First-principles data

| formula | space group | system | theory | lowest zone-centre optic mode frequency (negative when imaginary) [cm⁻¹] |
|---|---|---|---|---|
| L12 Pt3Sn | Pm-3m, cubic | -2.25% isotropic strain within the (110) plane | PET-OMAD-S (machine-learned potential) | 75.17 |
| In6CrO12 | R-3 | - | CHGNet 0.3.0 (machine-learned potential) | -136.6 |
| ordered Ta0.5Nb0.5P | Pc, monoclinic | -1% isotropic strain within the (001) plane | PBEsol | 139.5 |
| CaPbC2O6 | R-3, rhombohedral | - | LDA+U | -39.53 |
| Al2PSb | R3m | +0.8% biaxial strain in the (0001) plane | PBEsol | 70.02 |
| wurtzite GaSb | P63mc | - | SevenNet-l3i5 (machine-learned potential) | 42.74 |
| Co2PtCu4 | R3m, rhombohedral | - | MACE-MPA-0 (machine-learned potential) | 41.23 |
| Ni2ZnGe | Fm-3m, cubic | under 6 GPa pressure | PET-OMat-S (machine-learned potential) | 159.4 |